{"formula": "cubic Cs2NaAcCl6 (cesium sodium actinium chloride)", "sg": "Fm-3m, #225", "xc": "HSE06", "computed energy band gap [eV]": 6.47}
{"formula": "trigonal RbBiMgPdO6", "sg": "P312, #149", "xc": "HSE06", "computed energy band gap [eV]": 3.55}